Calculated properties

1. Zr$_{3}$TaN$_{2}$ (space group #63): r²SCAN intraband plasma frequency 4.01 eV, RMS Fermi velocity 5.08 ×10⁵ m/s, ρλ 16.0 ×10⁻¹⁶ Ω m², lowest Drude plasma frequency 3.20 eV, highest plasma frequency ω$_{p}$ in any direction 5.19 eV, electrical resistivity times electron mean free path (ρ·λ) for transport along the best axis 9.55 ×10⁻¹⁶ Ω m²
2. Pd$_{2}$InTe$_{3}$ (space group #164): r²SCAN+rVV10 intraband plasma frequency 3.51 eV, RMS Fermi velocity 5.29 ×10⁵ m/s, ρλ 23.2 ×10⁻¹⁶ Ω m², lowest Drude plasma frequency 3.02 eV, highest plasma frequency ω$_{p}$ in any direction 3.73 eV, electrical resistivity times electron mean free path (ρ·λ) for transport along the best axis 21.3 ×10⁻¹⁶ Ω m²
3. Cu3OF5 (space group P21): r²SCAN intraband plasma frequency 0.36 eV, RMS Fermi velocity 0.89 ×10⁵ m/s, ρλ 365 ×10⁻¹⁶ Ω m², lowest Drude plasma frequency 0.19 eV, highest plasma frequency ω$_{p}$ in any direction 0.55 eV, electrical resistivity times electron mean free path (ρ·λ) for transport along the best axis 172 ×10⁻¹⁶ Ω m²
4. Sc$_{6}$FeGa$_{2}$ (space group #189): r²SCAN intraband plasma frequency 2.48 eV, RMS Fermi velocity 2.97 ×10⁵ m/s, ρλ 26.9 ×10⁻¹⁶ Ω m², lowest Drude plasma frequency 1.24 eV, highest plasma frequency ω$_{p}$ in any direction 3.93 eV, electrical resistivity times electron mean free path (ρ·λ) for transport along the best axis 11.9 ×10⁻¹⁶ Ω m²
5. HoCo12B6 (space group R-3m, no. 166): r²SCAN intraband plasma frequency 2.77 eV, RMS Fermi velocity 2.19 ×10⁵ m/s, ρλ 16.9 ×10⁻¹⁶ Ω m², lowest Drude plasma frequency 2.45 eV, highest plasma frequency ω$_{p}$ in any direction 2.91 eV, electrical resistivity times electron mean free path (ρ·λ) for transport along the best axis 16.7 ×10⁻¹⁶ Ω m²
6. Ca$_{4}$Ir$_{3}$ (space group #15): r²SCAN intraband plasma frequency 2.17 eV, RMS Fermi velocity 3.01 ×10⁵ m/s, ρλ 34.3 ×10⁻¹⁶ Ω m², lowest Drude plasma frequency 1.80 eV, highest plasma frequency ω$_{p}$ in any direction 2.60 eV, electrical resistivity times electron mean free path (ρ·λ) for transport along the best axis 24.0 ×10⁻¹⁶ Ω m²
7. Ti$_{3}$GeN$_{2}$ (space group #194): r²SCAN intraband plasma frequency 3.60 eV, RMS Fermi velocity 3.68 ×10⁵ m/s, ρλ 14.9 ×10⁻¹⁶ Ω m², lowest Drude plasma frequency 3.44 eV, highest plasma frequency ω$_{p}$ in any direction 3.67 eV, electrical resistivity times electron mean free path (ρ·λ) for transport along the best axis 13.9 ×10⁻¹⁶ Ω m²
8. TiAuZn6 (space group P4/mmm): r²SCAN intraband plasma frequency 4.93 eV, RMS Fermi velocity 6.42 ×10⁵ m/s, ρλ 14.5 ×10⁻¹⁶ Ω m², lowest Drude plasma frequency 3.59 eV, highest plasma frequency ω$_{p}$ in any direction 5.48 eV, electrical resistivity times electron mean free path (ρ·λ) for transport along the best axis 12.4 ×10⁻¹⁶ Ω m²
9. PuPd$_{5}$ (space group #65): r²SCAN intraband plasma frequency 3.55 eV, RMS Fermi velocity 3.50 ×10⁵ m/s, ρλ 19.1 ×10⁻¹⁶ Ω m², lowest Drude plasma frequency 3.16 eV, highest plasma frequency ω$_{p}$ in any direction 3.76 eV, electrical resistivity times electron mean free path (ρ·λ) for transport along the best axis 16.2 ×10⁻¹⁶ Ω m²
10. NiPtBi6 (space group C2/m): r²SCAN+rVV10 intraband plasma frequency 3.54 eV, RMS Fermi velocity 5.07 ×10⁵ m/s, ρλ 21.6 ×10⁻¹⁶ Ω m², lowest Drude plasma frequency 3.41 eV, highest plasma frequency ω$_{p}$ in any direction 3.69 eV, electrical resistivity times electron mean free path (ρ·λ) for transport along the best axis 19.9 ×10⁻¹⁶ Ω m²
11. MnNi$_{4}$Zn$_{5}$ (space group #123): r²SCAN intraband plasma frequency 4.79 eV, RMS Fermi velocity 5.37 ×10⁵ m/s, ρλ 12.7 ×10⁻¹⁶ Ω m², lowest Drude plasma frequency 4.47 eV, highest plasma frequency ω$_{p}$ in any direction 5.37 eV, electrical resistivity times electron mean free path (ρ·λ) for transport along the best axis 11.1 ×10⁻¹⁶ Ω m²
12. Ni$_{2}$RuZnC (space group #123): r²SCAN intraband plasma frequency 1.84 eV, RMS Fermi velocity 3.20 ×10⁵ m/s, ρλ 52.9 ×10⁻¹⁶ Ω m², lowest Drude plasma frequency 1.74 eV, highest plasma frequency ω$_{p}$ in any direction 2.03 eV, electrical resistivity times electron mean free path (ρ·λ) for transport along the best axis 44.3 ×10⁻¹⁶ Ω m²
13. SrMn$_{2}$Pt$_{3}$ (space group #191): r²SCAN intraband plasma frequency 3.68 eV, RMS Fermi velocity 4.19 ×10⁵ m/s, ρλ 16.6 ×10⁻¹⁶ Ω m², lowest Drude plasma frequency 3.50 eV, highest plasma frequency ω$_{p}$ in any direction 4.01 eV, electrical resistivity times electron mean free path (ρ·λ) for transport along the best axis 14.7 ×10⁻¹⁶ Ω m²
14. ErPdSn (space group Pnma): r²SCAN intraband plasma frequency 3.91 eV, RMS Fermi velocity 5.63 ×10⁵ m/s, ρλ 18.9 ×10⁻¹⁶ Ω m², lowest Drude plasma frequency 3.54 eV, highest plasma frequency ω$_{p}$ in any direction 4.40 eV, electrical resistivity times electron mean free path (ρ·λ) for transport along the best axis 14.7 ×10⁻¹⁶ Ω m²
15. CaIn2GaSn (space group Cmcm): r²SCAN intraband plasma frequency 5.79 eV, RMS Fermi velocity 8.84 ×10⁵ m/s, ρλ 14.0 ×10⁻¹⁶ Ω m², lowest Drude plasma frequency 4.79 eV, highest plasma frequency ω$_{p}$ in any direction 6.57 eV, electrical resistivity times electron mean free path (ρ·λ) for transport along the best axis 12.1 ×10⁻¹⁶ Ω m²
16. Mg3Pt3Ga2 (space group P63/mcm): r²SCAN intraband plasma frequency 4.47 eV, RMS Fermi velocity 6.69 ×10⁵ m/s, ρλ 17.8 ×10⁻¹⁶ Ω m², lowest Drude plasma frequency 4.30 eV, highest plasma frequency ω$_{p}$ in any direction 4.78 eV, electrical resistivity times electron mean free path (ρ·λ) for transport along the best axis 16.5 ×10⁻¹⁶ Ω m²